Simulation summary

Ta13W3 [Amm2, No. 38], neutral H_i, 32-atom cell, W-rich by HSE (remark: doubtful: it includes the strain energy of another functional's geometry) -> defect formation energy -0.66 eV
Hf2O6PbSr [Imm2, No. 44], neutral V_O (site 1 of 3), 30-atom cell, from the pure elements by r²SCAN-L (remark: doubtful: it includes the strain energy of another functional's geometry) -> defect formation energy 6.25 eV
CuF6NaSr [P312, No. 149], neutral Na_i, 27-atom cell, from the pure elements by PET-OMat-S (machine-learned potential) -> defect formation energy -3.69 eV
AlGaInSb3 [Pm, No. 6], neutral In_Ga (site 1 of 2), 48-atom cell, from the pure elements by DFT-LDA (remark: doubtful: it includes the strain energy of another functional's geometry) -> defect formation energy -0.07 eV
BaCoFeP2 [I-4m2, No. 119], neutral V_Co, 25-atom cell, from the pure elements by r²SCAN -> defect formation energy 1.76 eV
CsHgRbTe [F-43m, No. 216], neutral Rb_Cs, 32-atom cell, from the pure elements by LAK (remark: doubtful: it includes the strain energy of another functional's geometry) -> defect formation energy 0.01 eV
As5GaIn7Sb3 [R3m, No. 160], neutral As_i, 48-atom cell, from the pure elements by GGA-PBEsol (remark: doubtful: it relaxed to a cell whose proportions differ from the given one's by over 8%) -> defect formation energy 2.10 eV
Au6Cu2Ga [C2/m, No. 12], neutral Au_Cu, 36-atom cell, from the pure elements by HSE (remark: doubtful: it includes the strain energy of another functional's geometry) -> defect formation energy 0.36 eV